DFT results

Within r2SCAN+rVV10 shifted to the HSE06 gap, C20H40CuN6O6 in P-1 is found to have an onset of direct absorption at 1 per μm of 5.07 eV, a computed onset above band gap of 1.45 eV, an onset of direct absorption at 10 per μm of 5.95 eV, a direct absorption at 589 nm of 0.00 per μm and an efficiency of an ideal solar cell 0.5 μm thick by direct absorption of 0.0 %.
Within r2SCAN+rVV10 shifted to the HSE06 gap, NdBr2F in R3m (remark: 4f levels left out) is found to have an onset of direct absorption at 1 per μm of 5.12 eV, a computed onset above band gap of 0.36 eV, an onset of direct absorption at 10 per μm of 6.11 eV, a direct absorption at 589 nm of 0.00 per μm and an efficiency of an ideal solar cell 0.5 μm thick by direct absorption of 0.0 %.
BaSc2O(BO3)2 in R32 was studied in r2SCAN shifted to the HSE06 gap, where its onset of direct absorption at 1 per μm equals 6.42 eV, its computed onset above band gap equals 0.71 eV, its onset of direct absorption at 10 per μm equals 7.05 eV, its direct absorption at 589 nm equals 0.00 per μm and its efficiency of an ideal solar cell 0.5 μm thick by direct absorption equals 0.0 %.
Within r2SCAN shifted to the HSE06 gap, Tl3Mg2SnF9 in P-3m1 is found to have an onset of direct absorption at 1 per μm of 4.31 eV, a computed onset above band gap of 0.08 eV, an onset of direct absorption at 10 per μm of 4.49 eV, a direct absorption at 589 nm of 0.00 per μm and an efficiency of an ideal solar cell 0.5 μm thick by direct absorption of 0.0 %.
Within r2SCAN+rVV10 shifted to the HSE06 gap, NH4GaF4 in I4/mcm is found to have an onset of direct absorption at 1 per μm of 8.32 eV, a computed onset above band gap of 0.47 eV, an onset of direct absorption at 10 per μm of 8.70 eV, a direct absorption at 589 nm of 0.00 per μm and an efficiency of an ideal solar cell 0.5 μm thick by direct absorption of 0.0 %.
C12H5Cl2N5O7 in P-1 was studied in r2SCAN+rVV10 shifted to the HSE06 gap, where its onset of direct absorption at 1 per μm equals 3.09 eV, its computed onset above band gap equals 0.04 eV, its onset of direct absorption at 10 per μm equals 3.11 eV, its direct absorption at 589 nm equals 0.00 per μm and its efficiency of an ideal solar cell 0.5 μm thick by direct absorption equals 3.5 %.
Within r2SCAN+rVV10 shifted to the HSE06 gap, C15H13ClN4O in P-1 is found to have an onset of direct absorption at 1 per μm of 4.28 eV, a computed onset above band gap of 0.04 eV, an onset of direct absorption at 10 per μm of 4.28 eV, a direct absorption at 589 nm of 0.00 per μm and an efficiency of an ideal solar cell 0.5 μm thick by direct absorption of 0.0 %.
Cs2SrP2O6 in R-3m was studied in r2SCAN shifted to the HSE06 gap, where its onset of direct absorption at 1 per μm equals 7.04 eV, its computed onset above band gap equals 0.67 eV, its onset of direct absorption at 10 per μm equals 7.23 eV, its direct absorption at 589 nm equals 0.00 per μm and its efficiency of an ideal solar cell 0.5 μm thick by direct absorption equals 0.0 %.
Within r2SCAN+rVV10 shifted to the HSE06 gap, C6H12N2O7P2 in P-1 is found to have an onset of direct absorption at 1 per μm of 5.65 eV, a computed onset above band gap of 0.09 eV, an onset of direct absorption at 10 per μm of 5.66 eV, a direct absorption at 589 nm of 0.00 per μm and an efficiency of an ideal solar cell 0.5 μm thick by direct absorption of 0.0 %.
Within r2SCAN shifted to the HSE06 gap, Ba3F8 in Cm is found to have an onset of direct absorption at 1 per μm of 3.28 eV, a computed onset above band gap of 0.04 eV, an onset of direct absorption at 10 per μm of 3.48 eV, a direct absorption at 589 nm of 0.00 per μm and an efficiency of an ideal solar cell 0.5 μm thick by direct absorption of 2.4 %.
TlUGeO5 in C2/c was studied in r2SCAN+U shifted to the HSE06 gap, where its onset of direct absorption at 1 per μm equals 3.92 eV, its computed onset above band gap equals 0.40 eV, its onset of direct absorption at 10 per μm equals 5.04 eV, its direct absorption at 589 nm equals 0.00 per μm and its efficiency of an ideal solar cell 0.5 μm thick by direct absorption equals 0.2 %.
Cs6UO6 in R-3 was studied in r2SCAN+rVV10 shifted to the HSE06 gap, where its onset of direct absorption at 1 per μm equals 4.36 eV, its computed onset above band gap equals 0.70 eV, its onset of direct absorption at 10 per μm equals 4.80 eV, its direct absorption at 589 nm equals 0.00 per μm and its efficiency of an ideal solar cell 0.5 μm thick by direct absorption equals 0.0 %.
KZrF5·H2O in P21/c was studied in r2SCAN shifted to the HSE06 gap, where its onset of direct absorption at 1 per μm equals 8.30 eV, its computed onset above band gap equals 0.03 eV, its onset of direct absorption at 10 per μm equals 8.99 eV, its direct absorption at 589 nm equals 0.00 per μm and its efficiency of an ideal solar cell 0.5 μm thick by direct absorption equals 0.0 %.
NaAc3Mn2O9 in P-3m1 was studied in r2SCAN+U shifted to the HSE06 gap, where its onset of direct absorption at 1 per μm equals 4.38 eV, its computed onset above band gap equals 0.42 eV, its onset of direct absorption at 10 per μm equals 4.49 eV, its direct absorption at 589 nm equals 0.00 per μm and its efficiency of an ideal solar cell 0.5 μm thick by direct absorption equals 0.0 %.
AgSnF5 in C2/c was studied in r2SCAN shifted to the HSE06 gap, where its onset of direct absorption at 1 per μm equals 3.74 eV, its computed onset above band gap equals 0.47 eV, its onset of direct absorption at 10 per μm equals 6.91 eV, its direct absorption at 589 nm equals 0.00 per μm and its efficiency of an ideal solar cell 0.5 μm thick by direct absorption equals 0.8 %.
hodgkinsonite (Zn2MnSiO4(OH)2) was studied in r2SCAN+U shifted to the HSE06 gap, where its onset of direct absorption at 1 per μm equals 4.35 eV, its computed onset above band gap equals 1.54 eV, its onset of direct absorption at 10 per μm equals 5.80 eV, its direct absorption at 589 nm equals 0.00 per μm and its efficiency of an ideal solar cell 0.5 μm thick by direct absorption equals 1.0 %.